## Cu3 Po4 Ta1 [Pc, no. 7]
r2SCAN results
ΔH$_{f}$: 0.20 eV per atom

## Mn1 O6 Pb1 Sr1 U1 [Pc, no. 7]
r²SCAN+U results
calculated VBM–CBM gap: 0.92 eV

## enargite-type copper thiophosphate
BSE on r²SCAN results
P K-edge linear dichroism: 0.11 Mb
BSE depth of the lowest-energy P K-edge XAS peak below the CBM: 0.4 eV

## δ-lanthanum metaborate
DD-r²SCANH with spin-orbit coupling results
calculated VBM–CBM gap: 8.41 eV

## Al4 O11 Pb1 Ti2 [P6$_{3}$mc, no. 186], temperature: 300
Boltzmann equation in PET-MAD, on a structure that the potential relaxed and DFT didn't results
coherence fraction κ$_{C}$/κ$_{L}$ at room temperature (MLIP, BTE): 23.81 %
relative weight of the four-phonon channel in the scattering of phonons that carry heat, from MLIP-based Boltzmann transport at room temperature: 5.5 %
phonon mean free path at 50% cumulative lattice thermal conductivity at room temperature (BTE, machine-learning potential): 7.8 nm
aa component of the lattice thermal conductivity tensor at room temperature (phonon Boltzmann equation, ML interatomic potential): 4.09 W/(m K)
MLIP-BTE κ$_{l}$ ∥ b at room temperature: 4.09 W/(m K)
lattice thermal conductivity along the c axis at room temperature (BTE, MLIP): 1.81 W/(m K)

## Hf1 O3 Sn1 [R$\bar{3}$, no. 148]
r²SCAN+rVV10 results
calculated VBM–CBM gap: 2.45 eV

## Cr3 O5 [C2/c, no. 15]
r²SCAN+U results
crystal density: 4.96 g/cc
E$_{compound}$ − E$_{competing}$ phases: 11 meV/atom
total density of states (TDOS) at E$_{F}$: 0.14 per eV per atom

## SrClF5 [P-1], (001) surface
r2SCAN results
E$_{vac}$ − E$_{VBM}$: 8.45 eV

## Bi2 Sn2 Sr1 [R$\bar{3}$m, no. 166]
r2SCAN results
crystal density: 7.15 g/cc
E$_{compound}$ − E$_{competing}$ phases: 62 meV/atom
total density of states (TDOS) at E$_{F}$: 0.04 per eV per atom

## Ge1 P2 Se1 Zn2 [I$\bar{4}$m2, no. 119], temperature: 300, mass of: P, mass: 79.0
Boltzmann equation in PET-MAD, on a structure that the potential relaxed and DFT didn't, with P's mass set to 79 results
direction-averaged lattice thermal conductivity κ$_{lat}$ at room temperature from the phonon BTE with a machine learning potential and one element's atomic mass altered: 21.06 W/(m K)
κ$_{L}$ along the highest-κ$_{L}$ direction with one element's mass modified (BTE, MLIP, 300 K): 23.99 W/(m K)
lattice thermal conductivity along the least conductive direction at room temperature (BTE, machine-learned potential, atomic mass of one element changed): 15.20 W/(m K)
lattice thermal conductivity anisotropy ratio κ$_{max}$/κ$_{min}$ at room temperature (BTE, machine-learned potential, one element's mass changed): 1.58
average isotopically pure lattice thermal conductivity at room temperature (BTE, machine-learning potential, atomic mass of one element changed): 22.13 W/(m K)
MLIP-BTE average phonon linewidth normalized by frequency at room temperature with mass substitution on one element: 0.61 %

## Co2AlRh3S8 [P4332]
r²SCAN+rVV10 results
average volume per atom: 16.9 A^3/atom

## Pt1 Te1 [R$\bar{3}$m, no. 166], (0001) facet
r²SCAN+D4 results
surface energy: 0.21 J/m^2